Computed values

With LDA (VWN), we obtain for Mg₃O₂S (P3̄m1) an electron band mass of 0.28 m_0. With MS2, we obtain for PbMgSe₂ (P6₃mc) an electron band mass of 0.74 m_0.